Computed values

monoclinic AtSSb (space group P2<sub>1</sub>/m) was studied in HSE06, where its electron band mass equals 0.24 m₀.

tetragonal F<sub>4</sub>La<sub>2</sub>O<sub>2</sub>Sr (space group I4/mmm) was studied in r2SCAN, where its electron band mass equals 0.76 m₀.

monoclinic BaS<sub>3</sub>Si (space group C2/m) was studied in MGGAC, where its electron band mass equals 0.72 m₀.

Within LDA, monoclinic ordered Sn<sub>0.5</sub>Ge<sub>2.5</sub>N<sub>4</sub> (space group Pm) is found to have an electron band mass of 0.26 m₀.

Within r2SCAN, Cd4Zn2SeS3Te2 (space group C2) is found to have an electron band mass of 0.12 m₀.

Within PBEsol, tetragonal In<sub>2</sub>S<sub>2</sub>Se (space group I4<sub>1</sub>md) is found to have an electron band mass of 0.25 m₀.

Within HSE06, orthorhombic ordered HfSn<sub>0.5</sub>Si<sub>0.5</sub>O<sub>4</sub> (space group Cmm2) is found to have an electron band mass of 0.55 m₀.

Sr2HfSe4 (space group Pbam) was studied in PBEsol, where its electron band mass equals 0.46 m₀.